[r2SCAN+U] Bi2NiCoO6 (bismuth nickel cobalt oxide) in P2_1/c: average net Bader charge per Bi atom = 2.07 e, average net Bader charge per Ni atom = 1.33 e, average net Bader charge per Co atom = 1.53 e, average net Bader charge per O atom = -1.17 e
[r2SCAN meta-GGA] Sc2PtCuGa4 in Amm2: average net Bader charge per Sc atom = 1.57 e, average net Bader charge per Pt atom = -1.72 e, average net Bader charge per Cu atom = -0.74 e, average net Bader charge per Ga atom = -0.17 e
[r2SCAN+U] Fr2KV3F12 (francium potassium vanadium fluoride) in R-3: average net Bader charge per Fr atom = 0.96 e, average net Bader charge per K atom = 0.90 e, average net Bader charge per V atom = 2.12 e, average net Bader charge per F atom = -0.77 e
[r2SCAN meta-GGA] V-Cr-Ru compound VCr2Ru in F-43m: average net Bader charge per V atom = 0.87 e, average net Bader charge per Cr atom = 0.31 e, average net Bader charge per Ru atom = -1.50 e
[r2SCAN meta-GGA] CePt2GaSi in P4/nmm: average net Bader charge per Ce atom = 1.65 e, average net Bader charge per Pt atom = -1.49 e, average net Bader charge per Ga atom = 0.37 e, average net Bader charge per Si atom = 0.96 e
[r2SCAN meta-GGA] BaAg2SnF8 (barium silver tin fluoride) in P2/m: average net Bader charge per Ag atom = 0.80 e, average net Bader charge per Ba atom = 1.73 e, average net Bader charge per Sn atom = 2.82 e, average net Bader charge per F atom = -0.77 e
[r2SCAN meta-GGA] Ba-Cu-Zn compound BaCu8Zn4 in I4/mmm: average net Bader charge per Ba atom = 1.20 e, average net Bader charge per Cu atom = -0.15 e, average net Bader charge per Zn atom = 0.01 e
[r2SCAN+U] Ba4MgU3O12 (barium magnesium uranium oxide) in C2/m: average net Bader charge per Ba atom = 1.58 e, average net Bader charge per Mg atom = 1.77 e, average net Bader charge per U atom = 2.66 e, average net Bader charge per O atom = -1.34 e
[r2SCAN+U] NaNpVCl6 (sodium neptunium vanadium chloride) in P-31c: average net Bader charge per Na atom = 0.90 e, average net Bader charge per Np atom = 2.11 e, average net Bader charge per V atom = 1.46 e, average net Bader charge per Cl atom = -0.74 e
[r2SCAN+rVV10] C13H9N7O8S2Zn in C2/c: average net Bader charge per Zn atom = 1.35 e, average net Bader charge per C atom = 0.51 e, average net Bader charge per O atom = -0.73 e, average net Bader charge per N atom = -0.71 e, average net Bader charge per H atom = 0.22 e, average net Bader charge per S atom = 0.41 e
[r2SCAN+U] LiFeV(P2O7)2 in P1: average net Bader charge per Li atom = 0.92 e, average net Bader charge per Fe atom = 2.08 e, average net Bader charge per V atom = 2.34 e, average net Bader charge per P atom = 3.89 e, average net Bader charge per O atom = -1.49 e
[r2SCAN meta-GGA] SrNi2P3 (strontium nickel phosphide) in P2_1/c: average net Bader charge per Sr atom = 1.49 e, average net Bader charge per Ni atom = 0.01 e, average net Bader charge per P atom = -0.51 e
[r2SCAN+rVV10] Y2GeAt2 in R-3m: average net Bader charge per Y atom = 1.76 e, average net Bader charge per Ge atom = -2.15 e, average net Bader charge per At atom = -0.69 e
[r2SCAN+rVV10] CsCeP2S6 in P2_1/c: average net Bader charge per Cs atom = 0.83 e, average net Bader charge per Ce atom = 1.94 e, average net Bader charge per P atom = 1.39 e, average net Bader charge per S atom = -0.93 e
[r2SCAN meta-GGA] BaRhF6 (barium hexafluoridorhodate(IV)) in R-3: average net Bader charge per Ba atom = 1.79 e, average net Bader charge per Rh atom = 2.02 e, average net Bader charge per F atom = -0.63 e
[r2SCAN+rVV10] TaAsO4 in C2/m: average net Bader charge per Ta atom = 3.03 e, average net Bader charge per As atom = 1.85 e, average net Bader charge per O atom = -1.22 e
[r2SCAN meta-GGA] Sr2Pt7GaP3 (strontium platinum gallium phosphide) in I-4m2: average net Bader charge per Sr atom = 1.41 e, average net Bader charge per Pt atom = -0.47 e, average net Bader charge per Ga atom = 0.96 e, average net Bader charge per P atom = -0.16 e
[r2SCAN meta-GGA] La2CoB10 (lanthanum cobalt boride) in Pbam: average net Bader charge per La atom = 1.73 e, average net Bader charge per Co atom = 0.08 e, average net Bader charge per B atom = -0.35 e
[r2SCAN meta-GGA] Fe6Ga2Al in C2/m: average net Bader charge per Fe atom = -0.20 e, average net Bader charge per Ga atom = -0.10 e, average net Bader charge per Al atom = 1.39 e
[r2SCAN meta-GGA] Ba-In-Al compound Ba3In3Al2 in Cmcm: average net Bader charge per Ba atom = 1.14 e, average net Bader charge per In atom = -1.01 e, average net Bader charge per Al atom = -0.20 e
[r2SCAN meta-GGA] CeCo2GeN in Cmcm: average net Bader charge per Ce atom = 1.71 e, average net Bader charge per Co atom = 0.09 e, average net Bader charge per Ge atom = -0.41 e, average net Bader charge per N atom = -1.48 e
[r2SCAN meta-GGA] Ba6Co2ON6 in R-3: average net Bader charge per Ba atom = 1.37 e, average net Bader charge per Co atom = 0.87 e, average net Bader charge per O atom = -1.44 e, average net Bader charge per N atom = -1.40 e
[r2SCAN meta-GGA] V-Cu-Ga compound V2CuGa in P4/mmm: average net Bader charge per V atom = 0.65 e, average net Bader charge per Cu atom = -0.76 e, average net Bader charge per Ga atom = -0.54 e
[r2SCAN meta-GGA] Sr-Mg-Zn compound Sr2Mg3Zn2 in C2/m: average net Bader charge per Sr atom = 1.24 e, average net Bader charge per Mg atom = 0.80 e, average net Bader charge per Zn atom = -2.44 e
[r2SCAN meta-GGA] Mg2Ir12Si7 (magnesium iridium silicide) in P-6: average net Bader charge per Mg atom = 1.69 e, average net Bader charge per Ir atom = -1.19 e, average net Bader charge per Si atom = 1.56 e
[r2SCAN+rVV10] La4AsP2N in Cmcm: average net Bader charge per La atom = 1.73 e, average net Bader charge per As atom = -1.78 e, average net Bader charge per P atom = -1.74 e, average net Bader charge per N atom = -1.67 e
[r2SCAN+rVV10] Cu2HgSnTe2Se2 in Fmm2: average net Bader charge per Cu atom = 0.32 e, average net Bader charge per Hg atom = 0.26 e, average net Bader charge per Sn atom = 0.97 e, average net Bader charge per Te atom = -0.32 e, average net Bader charge per Se atom = -0.62 e
[r2SCAN meta-GGA] Pd8Bi4S (palladium bismuth sulfide) in Pmm2: average net Bader charge per Pd atom = -0.21 e, average net Bader charge per Bi atom = 0.53 e, average net Bader charge per S atom = -0.48 e
[r2SCAN+rVV10] C6H4IN3 in Cmce: average net Bader charge per C atom = 0.40 e, average net Bader charge per H atom = 0.29 e, average net Bader charge per N atom = -1.31 e, average net Bader charge per I atom = 0.39 e
[r2SCAN meta-GGA] Mg-Pd-Pt-Ga compound Mg3PdPt2Ga3 in P-62m: average net Bader charge per Mg atom = 1.62 e, average net Bader charge per Pd atom = -1.28 e, average net Bader charge per Pt atom = -1.93 e, average net Bader charge per Ga atom = 0.10 e
[r2SCAN+rVV10] Cs2CuI2Br4 in I4/mmm: average net Bader charge per Cs atom = 0.85 e, average net Bader charge per Cu atom = 0.75 e, average net Bader charge per I atom = -0.05 e, average net Bader charge per Br atom = -0.59 e
[r2SCAN meta-GGA] Ca4InSnN2 (calcium indium tin nitride) in Amm2: average net Bader charge per Ca atom = 1.38 e, average net Bader charge per In atom = -0.59 e, average net Bader charge per Sn atom = -0.92 e, average net Bader charge per N atom = -2.00 e